Relaxed structures from a DFT study of an adlayer of C2H5 on Al/Cu-terminated θ-CuAl2(101)

They can include metastable forms and reference structures, such as a clean host or a free molecule. Learned potentials proposed many of the starting structures, and made any amorphous part.

A slab (Al48C2Cu24H5), relaxed in rev-vdW-DF2 with the first 30 atoms held:
79
Lattice="12.0884 0 0 -3.0221 11.6434 0 0 0 25" pbc="T T F"
Al 3.979 2.763 6
Al 10.023 2.763 6
Al 0.957 6.644 6
Al 7.001 6.644 6
Al -2.065 10.525 6
Al 3.979 10.525 6
Cu 0 1.254 6.348
Cu 6.044 1.254 6.348
Cu 3.022 5.135 6.348
Cu 9.066 5.135 6.348
Cu 0 9.016 6.348
Cu 6.044 9.016 6.348
Al 0.957 3.626 6.696
Al 7.001 3.626 6.696
Al 3.979 7.507 6.696
Al 10.023 7.507 6.696
Al 0.957 11.388 6.696
Al 7.001 11.388 6.696
Al 2.065 1.235 7.896
Al 8.11 1.235 7.896
Al -0.957 5.116 7.896
Al 5.088 5.116 7.896
Al 2.065 8.997 7.896
Al 8.11 8.997 7.896
Cu 3.022 3.607 8.244
Cu 9.066 3.607 8.244
Cu 0 7.488 8.244
Cu 6.044 7.488 8.244
Cu 3.022 11.369 8.244
Cu 9.066 11.369 8.244
Al 5.066 2.077 8.592
Al 11.107 2.073 8.583
Al 2.025 5.956 8.591
Al 8.114 5.969 8.623
Al 5.066 9.838 8.591
Al -0.967 9.85 8.592
Al 0.974 3.547 9.719
Al 7.002 11.329 9.749
Al 7.009 3.559 9.761
Al 3.983 7.44 9.75
Al 10.046 7.486 9.756
Al 0.974 11.328 9.762
Cu 3.009 2.034 10.149
Cu 9.044 2.036 10.144
Cu 6.029 5.921 10.144
Cu 3 9.796 10.144
Cu 9.042 9.821 10.124
Cu -0.038 5.928 10.191
Al 0.981 0.484 10.491
Al 6.995 0.489 10.508
Al 4.009 4.351 10.501
Al 10.026 4.362 10.514
Al 0.944 8.25 10.521
Al 6.984 8.282 10.481
Al 11.088 1.945 11.626
Al 2.056 5.866 11.579
Al 5.037 1.988 11.658
Al 8.046 5.903 11.662
Al -1.032 9.746 11.667
Al 5.029 9.759 11.656
Cu 3.051 0.398 12.033
Cu 9.072 0.42 12.03
Cu 0.065 4.222 11.966
Cu 6.07 4.304 12.035
Cu 3.044 8.177 12.03
Cu 9.029 8.219 11.985
Al 7.696 2.504 12.344
Al 4.693 6.396 12.341
Al -1.391 6.456 12.317
Al 1.655 10.253 12.344
Al 7.701 10.295 12.343
Al 1.679 2.453 12.362
H -0.212 5.039 14.228
C -0.817 5.965 14.182
H -0.123 6.777 14.471
H 9.406 5.043 14.869
C 10.084 5.866 15.146
H 9.485 6.791 15.147
H 10.419 5.682 16.18

A slab (Al48C2Cu24H5), relaxed in rev-vdW-DF2 with the first 30 atoms held:
79
Lattice="12.0884 0 0 -3.0221 11.6434 0 0 0 25" pbc="T T F"
Al 3.979 2.763 6
Al 10.023 2.763 6
Al 0.957 6.644 6
Al 7.001 6.644 6
Al -2.065 10.525 6
Al 3.979 10.525 6
Cu 0 1.254 6.348
Cu 6.044 1.254 6.348
Cu 3.022 5.135 6.348
Cu 9.066 5.135 6.348
Cu 0 9.016 6.348
Cu 6.044 9.016 6.348
Al 0.957 3.626 6.696
Al 7.001 3.626 6.696
Al 3.979 7.507 6.696
Al 10.023 7.507 6.696
Al 0.957 11.388 6.696
Al 7.001 11.388 6.696
Al 2.065 1.235 7.896
Al 8.11 1.235 7.896
Al -0.957 5.116 7.896
Al 5.088 5.116 7.896
Al 2.065 8.997 7.896
Al 8.11 8.997 7.896
Cu 3.022 3.607 8.244
Cu 9.066 3.607 8.244
Cu 0 7.488 8.244
Cu 6.044 7.488 8.244
Cu 3.022 11.369 8.244
Cu 9.066 11.369 8.244
Al 5.047 2.075 8.591
Al 11.136 2.088 8.623
Al 2.055 5.969 8.592
Al 8.088 5.957 8.591
Al -0.981 9.835 8.583
Al 5.066 9.839 8.592
Al 10.025 7.448 9.749
Al 0.974 11.31 9.721
Al 0.98 3.604 9.756
Al 7.005 3.559 9.75
Al 3.996 7.447 9.762
Al 7.009 11.321 9.761
Cu 9.051 2.04 10.144
Cu -0.024 5.939 10.124
Cu 6.023 5.915 10.144
Cu 3.009 9.796 10.149
Cu 9.044 9.798 10.143
Cu 2.984 2.047 10.191
Al 0.96 0.481 10.513
Al 7.031 0.47 10.501
Al 3.966 4.369 10.521
Al 10.007 4.4 10.481
Al 0.981 8.246 10.49
Al 6.995 8.251 10.508
Al 5.079 1.985 11.577
Al -1 9.708 11.626
Al 11.068 2.021 11.662
Al 1.99 5.864 11.668
Al 8.051 5.878 11.656
Al 5.038 9.749 11.657
Cu 3.088 0.343 11.969
Cu 9.092 0.422 12.035
Cu -0.036 4.337 11.986
Cu 6.067 4.296 12.03
Cu 3.051 8.159 12.033
Cu 9.073 8.182 12.03
Al 7.715 2.515 12.341
Al 1.629 2.573 12.317
Al -1.365 6.413 12.343
Al 4.678 6.372 12.344
Al 7.695 10.265 12.344
Al 1.678 10.215 12.362
H 2.835 1.147 14.209
C 2.207 2.059 14.175
H 2.881 2.88 14.483
H 0.362 1.08 14.837
C 1.019 1.913 15.133
H 0.4 2.823 15.151
H 1.356 1.715 16.164

A slab (Al48C2Cu24H5), relaxed in rev-vdW-DF2 with the first 30 atoms held:
79
Lattice="12.0884 0 0 -3.0221 11.6434 0 0 0 25" pbc="T T F"
Al 3.979 2.763 6
Al 10.023 2.763 6
Al 0.957 6.644 6
Al 7.001 6.644 6
Al -2.065 10.525 6
Al 3.979 10.525 6
Cu 0 1.254 6.348
Cu 6.044 1.254 6.348
Cu 3.022 5.135 6.348
Cu 9.066 5.135 6.348
Cu 0 9.016 6.348
Cu 6.044 9.016 6.348
Al 0.957 3.626 6.696
Al 7.001 3.626 6.696
Al 3.979 7.507 6.696
Al 10.023 7.507 6.696
Al 0.957 11.388 6.696
Al 7.001 11.388 6.696
Al 2.065 1.235 7.896
Al 8.11 1.235 7.896
Al -0.957 5.116 7.896
Al 5.088 5.116 7.896
Al 2.065 8.997 7.896
Al 8.11 8.997 7.896
Cu 3.022 3.607 8.244
Cu 9.066 3.607 8.244
Cu 0 7.488 8.244
Cu 6.044 7.488 8.244
Cu 3.022 11.369 8.244
Cu 9.066 11.369 8.244
Al 5.045 2.074 8.59
Al 11.137 2.089 8.623
Al 2.054 5.968 8.591
Al 8.089 5.958 8.59
Al -0.982 9.835 8.582
Al 5.066 9.84 8.592
Al 7.005 3.558 9.748
Al 10.025 7.449 9.749
Al 0.974 11.309 9.718
Al 0.982 3.602 9.764
Al 3.995 7.448 9.758
Al 7.009 11.321 9.76
Cu 9.049 2.039 10.143
Cu -0.024 5.939 10.124
Cu 6.024 5.915 10.142
Cu 3.009 9.796 10.148
Cu 9.044 9.799 10.144
Cu 2.982 2.048 10.195
Al 0.96 0.479 10.512
Al 7.031 0.469 10.5
Al 3.967 4.369 10.523
Al 10.007 4.4 10.48
Al 0.981 8.246 10.49
Al 6.995 8.251 10.507
Al 5.079 1.982 11.574
Al -0.999 9.707 11.625
Al 11.058 2.019 11.661
Al 1.994 5.866 11.665
Al 8.053 5.88 11.654
Al 5.037 9.748 11.658
Cu 3.09 0.342 11.965
Cu 9.089 0.42 12.034
Cu -0.034 4.335 11.986
Cu 6.07 4.298 12.026
Cu 3.05 8.161 12.033
Cu 9.073 8.183 12.03
Al 1.601 2.54 12.331
Al 7.712 2.511 12.34
Al -1.362 6.414 12.342
Al 4.685 6.383 12.337
Al 7.695 10.267 12.343
Al 1.679 10.217 12.362
C 2.184 2.088 14.206
H 2.752 1.141 14.275
H 3.935 3.411 14.315
H 1.239 1.909 14.749
C 2.986 3.229 14.846
H 2.424 4.176 14.836
H 3.239 3.003 15.895

A slab (Al48C2Cu24H5), relaxed in rev-vdW-DF2 with the first 30 atoms held:
79
Lattice="12.0884 0 0 -3.0221 11.6434 0 0 0 25" pbc="T T F"
Al 3.979 2.763 6
Al 10.023 2.763 6
Al 0.957 6.644 6
Al 7.001 6.644 6
Al -2.065 10.525 6
Al 3.979 10.525 6
Cu 0 1.254 6.348
Cu 6.044 1.254 6.348
Cu 3.022 5.135 6.348
Cu 9.066 5.135 6.348
Cu 0 9.016 6.348
Cu 6.044 9.016 6.348
Al 0.957 3.626 6.696
Al 7.001 3.626 6.696
Al 3.979 7.507 6.696
Al 10.023 7.507 6.696
Al 0.957 11.388 6.696
Al 7.001 11.388 6.696
Al 2.065 1.235 7.896
Al 8.11 1.235 7.896
Al -0.957 5.116 7.896
Al 5.088 5.116 7.896
Al 2.065 8.997 7.896
Al 8.11 8.997 7.896
Cu 3.022 3.607 8.244
Cu 9.066 3.607 8.244
Cu 0 7.488 8.244
Cu 6.044 7.488 8.244
Cu 3.022 11.369 8.244
Cu 9.066 11.369 8.244
Al 5.066 2.076 8.591
Al 11.121 2.088 8.592
Al 2.044 5.958 8.592
Al 8.084 5.954 8.583
Al -0.997 9.837 8.591
Al 5.092 9.85 8.623
Al 7.002 3.567 9.749
Al 10.04 7.428 9.719
Al 0.974 3.566 9.762
Al 3.987 7.44 9.761
Al 0.961 11.321 9.75
Al 7.024 11.367 9.756
Cu 3 2.034 10.144
Cu 9.042 2.059 10.124
Cu -0.013 5.915 10.149
Cu 6.022 5.917 10.143
Cu 3.007 9.802 10.144
Cu 9.029 9.809 10.191
Al 0.944 0.487 10.521
Al 6.985 0.519 10.481
Al 3.973 4.37 10.508
Al 10.047 4.365 10.491
Al 0.987 8.232 10.501
Al 7.004 8.243 10.514
Al 8.066 5.826 11.626
Al -0.966 9.747 11.579
Al 5.029 1.997 11.656
Al 11.056 1.984 11.668
Al 2.015 5.869 11.657
Al 5.024 9.784 11.662
Cu 3.044 0.415 12.03
Cu 9.03 0.456 11.985
Cu 0.029 4.279 12.033
Cu 6.05 4.301 12.03
Cu 9.131 8.103 11.966
Cu 3.048 8.185 12.035
Al 1.655 2.491 12.344
Al 7.701 2.533 12.343
Al 4.673 6.385 12.344
Al 1.671 10.277 12.341
Al 7.675 10.337 12.316
Al -1.344 6.334 12.362
H 8.851 8.914 14.225
C 8.251 9.844 14.18
H 8.951 10.651 14.469
H 6.381 8.935 14.871
C 7.065 9.752 15.148
H 6.474 10.681 15.152
H 7.402 9.564 16.18

A slab (Al48C2Cu24H5), relaxed in rev-vdW-DF2 with the first 30 atoms held:
79
Lattice="12.0884 0 0 -3.0221 11.6434 0 0 0 25" pbc="T T F"
Al 3.979 2.763 6
Al 10.023 2.763 6
Al 0.957 6.644 6
Al 7.001 6.644 6
Al -2.065 10.525 6
Al 3.979 10.525 6
Cu 0 1.254 6.348
Cu 6.044 1.254 6.348
Cu 3.022 5.135 6.348
Cu 9.066 5.135 6.348
Cu 0 9.016 6.348
Cu 6.044 9.016 6.348
Al 0.957 3.626 6.696
Al 7.001 3.626 6.696
Al 3.979 7.507 6.696
Al 10.023 7.507 6.696
Al 0.957 11.388 6.696
Al 7.001 11.388 6.696
Al 2.065 1.235 7.896
Al 8.11 1.235 7.896
Al -0.957 5.116 7.896
Al 5.088 5.116 7.896
Al 2.065 8.997 7.896
Al 8.11 8.997 7.896
Cu 3.022 3.607 8.244
Cu 9.066 3.607 8.244
Cu 0 7.488 8.244
Cu 6.044 7.488 8.244
Cu 3.022 11.369 8.244
Cu 9.066 11.369 8.244
Al 5.075 2.086 8.592
Al 11.111 2.076 8.59
Al 2.039 5.953 8.582
Al 8.087 5.958 8.592
Al 5.045 9.836 8.591
Al -0.952 9.851 8.623
Al 0.959 3.567 9.749
Al 3.996 7.428 9.717
Al 7.005 11.32 9.748
Al 7.017 3.567 9.759
Al 10.03 7.44 9.759
Al 0.982 11.364 9.764
Cu 9.045 2.034 10.142
Cu 2.998 2.057 10.124
Cu -0.023 5.918 10.144
Cu 6.03 5.915 10.149
Cu 9.047 9.801 10.143
Cu 2.981 9.811 10.196
Al 0.94 0.519 10.48
Al 6.988 0.488 10.523
Al 4.003 4.364 10.49
Al 10.017 4.37 10.507
Al 0.959 8.241 10.512
Al 7.028 8.232 10.5
Al 2.023 5.825 11.625
Al 5.076 9.745 11.579
Al 5.015 1.984 11.665
Al 11.074 1.998 11.654
Al 8.058 5.867 11.658
Al -1.033 9.781 11.659
Cu 9.091 0.416 12.027
Cu 2.987 0.453 11.985
Cu 0.006 4.301 12.03
Cu 6.072 4.28 12.033
Cu 3.09 8.103 11.963
Cu 9.087 8.182 12.034
Al 1.659 2.532 12.342
Al 7.706 2.501 12.338
Al -1.372 6.385 12.343
Al 1.596 10.296 12.333
Al 7.71 10.273 12.34
Al 4.701 6.335 12.361
C 2.155 9.845 14.215
H 2.748 8.914 14.288
H 3.866 11.215 14.365
H 1.205 9.637 14.739
H 5.345 0.292 14.858
C 2.912 11.005 14.876
H 3.148 10.782 15.929

A slab (Al48C6Cu24H15), relaxed in rev-vdW-DF2 with the first 30 atoms held:
93
Lattice="12.0884 0 0 -3.0221 11.6434 0 0 0 25" pbc="T T F"
Al 3.979 2.763 6
Al 10.023 2.763 6
Al 0.957 6.644 6
Al 7.001 6.644 6
Al -2.065 10.525 6
Al 3.979 10.525 6
Cu 0 1.254 6.348
Cu 6.044 1.254 6.348
Cu 3.022 5.135 6.348
Cu 9.066 5.135 6.348
Cu 0 9.016 6.348
Cu 6.044 9.016 6.348
Al 0.957 3.626 6.696
Al 7.001 3.626 6.696
Al 3.979 7.507 6.696
Al 10.023 7.507 6.696
Al 0.957 11.388 6.696
Al 7.001 11.388 6.696
Al 2.065 1.235 7.896
Al 8.11 1.235 7.896
Al -0.957 5.116 7.896
Al 5.088 5.116 7.896
Al 2.065 8.997 7.896
Al 8.11 8.997 7.896
Cu 3.022 3.607 8.244
Cu 9.066 3.607 8.244
Cu 0 7.488 8.244
Cu 6.044 7.488 8.244
Cu 3.022 11.369 8.244
Cu 9.066 11.369 8.244
Al 5.092 2.087 8.618
Al 11.076 2.064 8.595
Al 2.052 5.954 8.607
Al 8.063 5.957 8.585
Al -0.968 9.841 8.615
Al 5.035 9.833 8.574
Al 0.952 3.55 9.742
Al 7.033 3.595 9.736
Al 10.028 7.438 9.748
Al 3.987 7.48 9.709
Al 7.016 11.3 9.701
Al 0.968 11.358 9.752
Cu 2.983 2.039 10.119
Cu -0.037 5.904 10.13
Cu 9.04 9.786 10.137
Cu 9.011 2.032 10.194
Cu 5.98 5.942 10.169
Cu 2.957 9.816 10.173
Al 0.951 0.483 10.477
Al 6.988 0.46 10.515
Al 10.028 4.338 10.509
Al 3.956 4.364 10.467
Al 7.024 8.224 10.498
Al 0.919 8.252 10.489
Al 11.094 1.969 11.597
Al 1.967 5.845 11.633
Al 8.08 5.853 11.551
Al 5.053 9.686 11.561
Al 4.979 1.945 11.662
Al -1.064 9.768 11.681
Cu 9.136 0.31 11.94
Cu 6.034 4.244 11.926
Cu 3.011 8.135 11.948
Cu 2.976 0.434 11.998
Cu 0.006 4.281 12.025
Cu 9.092 8.149 12.031
Al 1.639 2.497 12.339
Al 7.643 2.453 12.335
Al -1.363 6.367 12.328
Al 4.6 6.352 12.305
Al 1.559 10.28 12.317
Al 7.722 10.199 12.356
C 5.21 5.737 14.136
H 2.717 8.677 14.145
C 2.19 9.655 14.133
H 5.804 4.799 14.153
C 8.145 2.228 14.277
H 9.856 3.605 14.326
H 6.923 7.101 14.332
H 3.994 10.898 14.267
H 8.736 1.31 14.439
H 8.309 4.375 14.715
H 4.273 5.487 14.665
H 1.252 9.476 14.688
H 7.187 2.075 14.805
C 8.892 3.446 14.835
C 3.058 10.715 14.822
H 5.555 0.037 14.894
C 5.988 6.848 14.857
H 5.399 7.778 14.923
H 3.34 10.411 15.844
H 9.106 3.328 15.91
H 6.258 6.551 15.884

A slab (Al48C6Cu24H15), relaxed in rev-vdW-DF2 with the first 30 atoms held:
93
Lattice="12.0884 0 0 -3.0221 11.6434 0 0 0 25" pbc="T T F"
Al 3.979 2.763 6
Al 10.023 2.763 6
Al 0.957 6.644 6
Al 7.001 6.644 6
Al -2.065 10.525 6
Al 3.979 10.525 6
Cu 0 1.254 6.348
Cu 6.044 1.254 6.348
Cu 3.022 5.135 6.348
Cu 9.066 5.135 6.348
Cu 0 9.016 6.348
Cu 6.044 9.016 6.348
Al 0.957 3.626 6.696
Al 7.001 3.626 6.696
Al 3.979 7.507 6.696
Al 10.023 7.507 6.696
Al 0.957 11.388 6.696
Al 7.001 11.388 6.696
Al 2.065 1.235 7.896
Al 8.11 1.235 7.896
Al -0.957 5.116 7.896
Al 5.088 5.116 7.896
Al 2.065 8.997 7.896
Al 8.11 8.997 7.896
Cu 3.022 3.607 8.244
Cu 9.066 3.607 8.244
Cu 0 7.488 8.244
Cu 6.044 7.488 8.244
Cu 3.022 11.369 8.244
Cu 9.066 11.369 8.244
Al 5.059 2.075 8.582
Al 11.087 2.058 8.583
Al 2.035 5.953 8.613
Al 8.087 5.956 8.632
Al -0.958 9.847 8.617
Al 5.042 9.837 8.587
Al 0.965 3.536 9.702
Al 7.022 3.537 9.722
Al 3.999 7.467 9.709
Al 6.998 11.326 9.745
Al 0.967 11.368 9.746
Al 10.04 7.474 9.76
Cu 2.987 2.038 10.123
Cu 9.03 2.021 10.144
Cu 9.03 9.814 10.116
Cu -0.059 5.917 10.181
Cu 5.999 5.917 10.193
Cu 2.956 9.822 10.166
Al 0.943 0.504 10.472
Al 6.978 0.489 10.506
Al 4.009 4.319 10.494
Al 10.019 4.337 10.516
Al 0.901 8.263 10.502
Al 6.99 8.251 10.487
Al 11.054 1.931 11.649
Al 2.018 5.828 11.562
Al 8.07 5.885 11.616
Al 5.039 9.743 11.57
Al 4.993 1.926 11.68
Al -1.073 9.776 11.687
Cu 0.043 4.2 11.936
Cu 3.013 8.128 11.912
Cu 2.976 0.421 11.99
Cu 9.068 0.384 12.031
Cu 6.11 4.199 11.961
Cu 9.03 8.208 11.983
Al -1.383 6.442 12.326
Al 4.646 6.364 12.316
Al 1.609 10.32 12.311
Al 7.7 10.272 12.338
Al 7.694 2.421 12.37
Al 1.649 2.45 12.364
C 2.228 9.765 14.148
C 5.086 5.932 14.237
C -0.766 6.115 14.212
H 2.773 8.798 14.169
H 5.784 5.081 14.328
H 0.14 6.741 14.324
H -0.422 5.073 14.351
H 2.987 10.523 14.417
H 5.649 6.815 14.594
H 3.283 4.793 14.741
H 0.316 8.986 14.893
H 3.132 6.531 15.042
C 3.833 5.683 15.086
H 9.919 7.514 15.147
H 9.374 5.831 15.172
C 1.076 9.737 15.161
H 0.561 10.709 15.208
C 10.263 6.474 15.261
H 4.09 5.52 16.146
H 1.434 9.495 16.175
H -1.435 6.36 16.285

A slab (Al48C6Cu24H15), relaxed in rev-vdW-DF2 with the first 30 atoms held:
93
Lattice="12.0884 0 0 -3.0221 11.6434 0 0 0 25" pbc="T T F"
Al 3.979 2.763 6
Al 10.023 2.763 6
Al 0.957 6.644 6
Al 7.001 6.644 6
Al -2.065 10.525 6
Al 3.979 10.525 6
Cu 0 1.254 6.348
Cu 6.044 1.254 6.348
Cu 3.022 5.135 6.348
Cu 9.066 5.135 6.348
Cu 0 9.016 6.348
Cu 6.044 9.016 6.348
Al 0.957 3.626 6.696
Al 7.001 3.626 6.696
Al 3.979 7.507 6.696
Al 10.023 7.507 6.696
Al 0.957 11.388 6.696
Al 7.001 11.388 6.696
Al 2.065 1.235 7.896
Al 8.11 1.235 7.896
Al -0.957 5.116 7.896
Al 5.088 5.116 7.896
Al 2.065 8.997 7.896
Al 8.11 8.997 7.896
Cu 3.022 3.607 8.244
Cu 9.066 3.607 8.244
Cu 0 7.488 8.244
Cu 6.044 7.488 8.244
Cu 3.022 11.369 8.244
Cu 9.066 11.369 8.244
Al 5.056 2.074 8.58
Al 11.09 2.061 8.583
Al 2.039 5.956 8.616
Al 8.085 5.955 8.63
Al -0.957 9.848 8.613
Al 5.038 9.834 8.585
Al 0.969 3.536 9.706
Al 7.022 3.536 9.716
Al 3.996 7.472 9.735
Al 6.996 11.328 9.739
Al 0.967 11.368 9.749
Al 10.037 7.474 9.754
Cu 2.99 2.035 10.129
Cu 9.033 2.022 10.142
Cu 9.028 9.814 10.111
Cu -0.06 5.917 10.181
Cu 5.994 5.918 10.192
Cu 2.952 9.825 10.166
Al 0.949 0.5 10.474
Al 6.978 0.491 10.508
Al 4.008 4.315 10.496
Al 10.023 4.334 10.514
Al 6.99 8.25 10.486
Al 0.903 8.261 10.491
Al 11.061 1.934 11.647
Al 2.017 5.834 11.559
Al 8.066 5.878 11.607
Al 5.047 9.751 11.551
Al 4.997 1.921 11.686
Al -1.086 9.768 11.684
Cu 0.047 4.204 11.943
Cu 3.011 8.146 11.938
Cu 2.984 0.414 12.002
Cu 9.073 0.389 12.028
Cu 6.109 4.196 11.953
Cu 9.026 8.204 11.976
Al 4.632 6.346 12.325
Al -1.393 6.435 12.319
Al 1.56 10.268 12.317
Al 7.709 10.281 12.329
Al 1.653 2.45 12.365
Al 7.699 2.428 12.366
H 2.757 8.594 14.089
C 2.199 9.558 14.105
C -0.841 6.094 14.223
H -0.32 5.126 14.337
C 5.107 6.053 14.263
H 3.964 10.848 14.329
H 5.685 5.123 14.404
H -0.078 6.869 14.432
H 6.83 7.411 14.363
H 1.261 9.322 14.638
H 4.141 5.893 14.774
H 5.29 8.182 14.774
C 5.863 7.245 14.865
C 3.027 10.608 14.858
H 9.315 5.414 15
H 2.472 11.553 14.97
H 9.561 7.164 15.124
C 10.07 6.191 15.201
H 6.073 7.089 15.936
H 3.302 10.26 15.868
H 10.4 6.066 16.246

A slab (Al48C6Cu24H15), relaxed in rev-vdW-DF2 with the first 30 atoms held:
93
Lattice="12.0884 0 0 -3.0221 11.6434 0 0 0 25" pbc="T T F"
Al 3.979 2.763 6
Al 10.023 2.763 6
Al 0.957 6.644 6
Al 7.001 6.644 6
Al -2.065 10.525 6
Al 3.979 10.525 6
Cu 0 1.254 6.348
Cu 6.044 1.254 6.348
Cu 3.022 5.135 6.348
Cu 9.066 5.135 6.348
Cu 0 9.016 6.348
Cu 6.044 9.016 6.348
Al 0.957 3.626 6.696
Al 7.001 3.626 6.696
Al 3.979 7.507 6.696
Al 10.023 7.507 6.696
Al 0.957 11.388 6.696
Al 7.001 11.388 6.696
Al 2.065 1.235 7.896
Al 8.11 1.235 7.896
Al -0.957 5.116 7.896
Al 5.088 5.116 7.896
Al 2.065 8.997 7.896
Al 8.11 8.997 7.896
Cu 3.022 3.607 8.244
Cu 9.066 3.607 8.244
Cu 0 7.488 8.244
Cu 6.044 7.488 8.244
Cu 3.022 11.369 8.244
Cu 9.066 11.369 8.244
Al 5.059 2.071 8.581
Al 11.106 2.077 8.592
Al 8.053 5.94 8.584
Al 2.068 5.962 8.627
Al -0.996 9.832 8.614
Al 5.067 9.85 8.604
Al 7.019 3.543 9.704
Al 10.032 7.413 9.709
Al 0.948 11.361 9.725
Al 0.967 3.555 9.758
Al 4.01 7.48 9.758
Al 7.016 11.359 9.755
Cu 2.985 2.033 10.122
Cu 9.034 2.042 10.12
Cu -0.03 5.899 10.135
Cu 5.99 5.912 10.19
Cu 2.959 9.834 10.159
Cu 9.009 9.802 10.19
Al 0.917 0.505 10.504
Al 6.97 0.523 10.483
Al 3.976 4.327 10.505
Al 10.05 4.331 10.488
Al 0.941 8.246 10.473
Al 7.011 8.207 10.518
Al 5.048 9.786 11.534
Al 1.982 5.843 11.632
Al 8.08 5.8 11.574
Al -1.009 9.767 11.591
Al 4.984 1.923 11.692
Al 11.034 1.97 11.692
Cu 6.089 4.182 11.938
Cu 2.978 0.428 12.001
Cu 9.04 0.427 11.983
Cu 0.013 4.265 12.034
Cu 9.136 8.088 11.956
Cu 3.006 8.162 11.951
Al 1.642 2.49 12.344
Al 4.627 6.341 12.313
Al 1.612 10.329 12.295
Al 7.65 10.278 12.334
Al 7.705 2.45 12.37
Al -1.367 6.299 12.355
H 2.985 8.694 13.998
C 2.243 9.528 14.048
C 8.173 9.817 14.225
C 5.088 6.09 14.259
H 8.724 8.86 14.298
H 5.88 5.332 14.385
H -2.15 11.114 14.384
H 0.52 8.261 14.512
H 2.83 10.356 14.491
H 5.543 7.052 14.563
H 7.212 9.651 14.744
H 3.44 4.773 14.848
H 11.45 0.252 14.877
C 8.976 10.94 14.894
H 3.071 6.494 15.033
C 1.077 9.105 14.95
C 3.874 5.746 15.129
H 0.359 9.927 15.093
H 1.427 8.789 15.947
H 9.201 10.704 15.947
H 4.145 5.689 16.197

A slab (Al48C10Cu24H25), relaxed in rev-vdW-DF2 with the first 30 atoms held:
107
Lattice="12.0884 0 0 -3.0221 11.6434 0 0 0 25" pbc="T T F"
Al 3.979 2.763 6
Al 10.023 2.763 6
Al 0.957 6.644 6
Al 7.001 6.644 6
Al -2.065 10.525 6
Al 3.979 10.525 6
Cu 0 1.254 6.348
Cu 6.044 1.254 6.348
Cu 3.022 5.135 6.348
Cu 9.066 5.135 6.348
Cu 0 9.016 6.348
Cu 6.044 9.016 6.348
Al 0.957 3.626 6.696
Al 7.001 3.626 6.696
Al 3.979 7.507 6.696
Al 10.023 7.507 6.696
Al 0.957 11.388 6.696
Al 7.001 11.388 6.696
Al 2.065 1.235 7.896
Al 8.11 1.235 7.896
Al -0.957 5.116 7.896
Al 5.088 5.116 7.896
Al 2.065 8.997 7.896
Al 8.11 8.997 7.896
Cu 3.022 3.607 8.244
Cu 9.066 3.607 8.244
Cu 0 7.488 8.244
Cu 6.044 7.488 8.244
Cu 3.022 11.369 8.244
Cu 9.066 11.369 8.244
Al 5.052 2.08 8.605
Al 11.086 2.069 8.6
Al 2.001 5.943 8.578
Al 8.098 5.96 8.61
Al -0.991 9.84 8.607
Al 5.035 9.818 8.608
Al 0.958 3.591 9.676
Al 7.007 3.59 9.746
Al 3.986 7.416 9.693
Al 10.038 7.475 9.732
Al 0.979 11.347 9.72
Al 6.998 11.345 9.681
Cu 5.995 5.908 10.108
Cu 8.988 2.041 10.172
Cu 2.943 2.058 10.162
Cu -0.083 5.922 10.174
Cu 2.945 9.787 10.189
Cu 8.978 9.81 10.162
Al 0.927 0.474 10.474
Al 6.978 0.46 10.495
Al 3.962 4.37 10.472
Al 9.972 4.351 10.491
Al 0.949 8.191 10.506
Al 6.974 8.219 10.46
Al -1.03 9.711 11.54
Al 11.044 1.933 11.593
Al 5.022 1.996 11.559
Al 1.994 5.785 11.601
Al 4.996 9.695 11.6
Al 7.967 5.821 11.674
Cu 9.062 0.343 11.926
Cu 3.022 0.36 11.907
Cu -0.011 4.213 11.904
Cu 3.059 8.055 11.931
Cu 9.032 8.12 11.941
Cu 5.997 4.29 11.98
Al 1.59 2.471 12.315
Al 7.628 2.516 12.326
Al -1.469 6.321 12.317
Al 1.579 10.184 12.335
Al 7.598 10.203 12.304
Al 4.672 6.319 12.352
H 8.772 8.53 14.104
C 8.225 9.499 14.103
H 2.791 0.98 14.202
C 2.207 1.923 14.165
C 8.221 2.092 14.21
H 10.081 3.253 14.223
C -0.911 6.025 14.237
H 0.884 7.282 14.213
H 8.704 1.1 14.299
H 3.938 3.272 14.308
C 2.018 9.995 14.295
H -2.083 10.765 14.306
H 3.857 11.182 14.301
H -0.379 5.067 14.376
H 2.51 9.028 14.496
H 5.419 0.483 14.645
H 7.282 9.281 14.636
H 1.272 1.705 14.711
H 8.656 4.166 14.749
H -0.589 8.148 14.68
H 7.28 2.023 14.782
C 3 3.048 14.844
C 9.135 3.175 14.785
H 10.232 5.934 14.797
C -0.063 7.183 14.768
H 1.045 9.964 14.814
C 9.064 10.551 14.841
C 2.88 11.149 14.811
H 2.423 3.987 14.877
H 8.524 11.507 14.932
H 9.398 2.971 15.837
H 0.197 7.044 15.832
H 3.269 2.785 15.88
H 9.334 10.221 15.858
H 3.08 11.059 15.892
